Calculated properties

When the (110) surface of CrTiNbO6 (space group Pc) is calculated with r²SCAN+U+rVV10, the surface energy per unit area is 1.60 J/m2.

When K3GdBr6 (space group C2) is calculated with r²SCAN+rVV10, the density is 3.24 g/cm³, the formation energy ΔE$_{cp}$ relative to the most competing phases is 60 meV per atom and the cohesive energy E$_{c}$ is 3.61 eV atom⁻¹.

We ran r²SCAN+rVV10 on RbYO2 (space group R-3m) and found that its calculated bandgap energy is 4.11 eV.

When Y$_{2}$ZrO$_{5}$ (space group No. 62) is calculated with HSEsol, the ΔH$_{f}$ is -3.77 eV atom⁻¹.

We ran DFT-r2SCAN on YAuBi (space group No. 216) and found that its shear modulus is 4 GPa and its Young's modulus is 13 GPa.

When MnPt$_{2}$Se$_{6}$ (space group No. 12) is calculated with r²SCAN+rVV10, the net magnetization is 0.00 μ_B/atom.

We ran DFT-r2SCAN on Ti2Si (space group P63/mmc) and found that its volume is 15.0 Å³ per atom.

When the (310) face of Ni$_{3}$CdN (space group No. 221) (no spin) is calculated with DFT-r2SCAN, the work function is 4.60 eV.

When the (010) face of HfGaGe (space group No. 63) is calculated with DFT-r2SCAN, the surface energy per unit area is 1.17 J/m2.

When Rb$_{2}$UO$_{4}$ (space group No. 139) is calculated with DFT-r2SCAN, the density is 5.92 g/cm³, the formation energy ΔE$_{cp}$ relative to the most competing phases is -90 meV per atom and the cohesive energy E$_{c}$ is 5.46 eV atom⁻¹.

We ran DFT-r2SCAN on CsMo$_{3}$S$_{3}$ (space group No. 176) and found that its net magnetization is 0.00 μ_B/atom.

When Ag9GaSe6 (space group P213) is calculated with DFT-HSE06, the calculated lowest direct bandgap is 0.66 eV and the calculated band gap in the presence of spin-orbit coupling is 0.60 eV.

When La$_{3}$AuSi$_{3}$ (space group No. 44) is calculated with DFT-r2SCAN, the net magnetization is 0.00 μ_B/atom.

We ran r²SCAN+rVV10 on BaGaAlSe$_{4}$ (space group No. 125) and found that its ΔH$_{f}$ is -1.40 eV atom⁻¹.

When AgInS$_{2}$ (space group No. 33) is calculated with derived from a search for surface states (r²SCAN) (remark: may differ on a face or cut of like energy), the surface band gap as a percentage of the bulk gap at the semi-local level is 100 %.

We ran DFT-HSE06 on Ca2CoGe2O7 (space group P-421m) and found that its calculated bandgap energy is 3.38 eV.